DFT results

Q: What does MEAM (force field) give for NiPt (P2)?
A: The volume is 13.1 Å³ per atom.

Q: What does PBE+D3(BJ) give for ScGaSe2Te (R3m)?
A: The volume is 24.2 Å³ per atom.